DFT results

compound; space group; theory; result
Ni8Bi8SI; P4; DFT-r2SCAN; "dNN(Ni–S) 2.22 Å; dNN(Ni–Bi) 2.67 Å; dNN(Bi–I) 4.06 Å"
Na3Mg2SbS6; C2/m; DFT-r2SCAN; "dNN(Sb–S) 2.52 Å; dNN(Mg–S) 2.62 Å; dNN(Na–S) 2.84 Å"
MgTiZnGa; Pmmm; DFT-r2SCAN; "dNN(Mg–Zn) 2.77 Å; dNN(Ti–Ga) 2.77 Å"
CsCuAmS3; Cmcm; r2SCAN+rVV10; "dNN(Cu–S) 2.27 Å; dNN(Am–S) 2.69 Å; dNN(Cs–S) 3.48 Å"